| Crystal | Space group | System | Functional | Remark | Result |
|---|---|---|---|---|---|
| F2OTe | #4 | F interstitial | r2SCAN+rVV10 with HSE06 band edges | - | charge-state transition level (+/-) referenced to the VBM 2.19 eV; charge-state transition level (+/-) under the CBM 3.50 eV |
| 2H-WS2 | P63/mmc | C on S's site next to O on S's site | HSE | C_S–O_S(0) has its parts in two layers | binding energy (isolated defects minus complex) for Fermi energy at the valence band edge 0.00 eV; binding energy (isolated defects minus complex) for neutral defects 0.00 eV |
| bixbyite indium oxide | - | C diffusing interstitially, q=+4 | HSE | this method missed its lab check | 3D migration barrier 1.81 eV |
| cesium tetrathiotungstate | #62 | (101) surface plane, Cs-terminated, with 2 S and S beneath, from the bulk band edges | r2SCAN+rVV10 | - | ionisation energy 5.23 eV |
| apatite-type strontium fluorovanadate | - | (10-11) surface plane, terminated by half a layer of O, with Sr, O, half a layer of O and SrVO beneath, from the bulk band edges | HSE | - | electron affinity 1.41 eV |
| zinc oxide | - | O vacancy defect paired with a Li-on-Zn substitution | PBE0 | - | charge-state transition level (+/-) referenced to the VBM 2.60 eV |
| YCr4Al8 | I4/mmm | (101) surface, ending in half a plane of Al over Al and Cr2Al2 | r²SCAN | - | vacuum work function 4.37 eV |
| dolomite-type B2MgO6Sn | - | F-on-O substitution, in the growth regime where the defect forms most readily | r2SCAN with HSE06 band edges | - | formation energy at the VBM for charge state +1 -2.04 eV; formation energy at the VBM for charge state 0 2.57 eV; formation energy at the VBM for charge state -1 7.24 eV |
| spinel Cr2CuSe4 | - | (110) surface plane, Se-terminated, with Cr beneath | r²SCAN | - | vacuum work function 5.72 eV |
| rutile germanium dioxide | - | vacancy-mediated Ta diffusion on the Ge sublattice, q=-3 | r²SCAN | - | migration barrier along [0 0 1] 4.17 eV; highest transition state energy for dopant hopping 3.48 eV; Em (3D, upper bound) 4.46 eV |
| Ag3AuS2 | R32 | (02-21) surface, ending in S over Ag | r²SCAN | - | directionally averaged tensile surface stress 0.3 N/m |
| Ca6PtRh | #38 | - | r2SCAN+rVV10 | - | volume 29.9 A^3/atom |
| HgCdS2 | Pna21 | La on Hg's site, in the growth that favours it most | r2SCAN+rVV10 with HSE06 band edges | - | formation energy (EF = Eg/2) 0.76 eV |
| scheelite-type calcium selenate | - | F-on-O substitution | r2SCAN with HSE06 band edges | - | charge-state transition level (0/-) referenced to the VBM 3.16 eV; charge-state transition level (0/-) under the CBM 2.62 eV |
| CoPPd | #129 | - | r²SCAN | - | formation energy -0.55 eV/atom |
| B6F2Li2O9 | #9 | F vacancy defect, Wyck. 4a, frac. coords. 0.27 0.36 0.15 | DD-RSH-CAM | further charges may be stable | charge-state transition level (+/0) referenced to the VBM 8.42 eV; charge-state transition level (+/0) under the CBM 2.87 eV; charge-state transition level (0/-) referenced to the VBM 9.61 eV; charge-state transition level (0/-) under the CBM 1.68 eV |
| Li2PtH6 | Fm-3m | interstitial H, in equilibrium with the phases into which the crystal would decompose | r2SCAN with HSE06 band edges | - | formation energy (EF = Eg/2) 0.73 eV |
| IrNi | #12 | (100) surface plane, IrNi-terminated, with IrNi beneath | r²SCAN | - | directionally averaged tensile surface stress 4.0 N/m |
| Cd7MgTe8 | #216 | H in an interstitial position | r2SCAN+rVV10 with HSE06 band edges | - | charge-state transition level (+/-) referenced to the VBM 1.06 eV; charge-state transition level (+/-) under the CBM 0.69 eV |
| EuCuAs | P63/mmc | (0001) surface, ending in half a plane of Eu over CuAs | r²SCAN | - | vacuum work function 2.44 eV |
| F2O3WZn | #63 | F vacancy defect | DD-RSH-CAM | further charges may be stable | charge-state transition level (+/0) referenced to the VBM 5.80 eV; charge-state transition level (+/0) under the CBM 1.00 eV; charge-state transition level (0/-) referenced to the VBM 6.53 eV; charge-state transition level (0/-) under the CBM 0.27 eV |
| titanium orthosilicate | #216 | Co-on-Ti substitution | r2SCAN with HSE06 band edges | - | zero-phonon line energy E_ZPL for capture of a hole by the defect with charge -1 3.01 eV; reorganization energy for hole capture by the q = -1 defect 0.79 eV; avg. phonon energy (h⁺ capture at q = -1) 106 meV; classical barrier height Eb for nonradiative h⁺ capture at q = -1 1.55 eV; emission peak energy for radiative hole capture in charge state -1 2.22 eV; PL FWHM (300 K, hole capture, initial charge -1) 0.70 eV |
| N5Sc6 | #12 | (131) surface plane, N5Sc6-terminated, with N5Sc6 beneath | r²SCAN | - | outward relaxation of surface Sc atoms relative to the slab center -0.05 Å; outward relaxation of surface N atoms relative to the slab center -0.04 Å |
| Ag2CuN4O12 | #2 | (001) surface plane, terminated by O (out of NO), with half a layer of O, N (out of NO), O, N (out of NO) and O beneath, from the bulk band edges | r²SCAN | - | electron affinity 6.25 eV |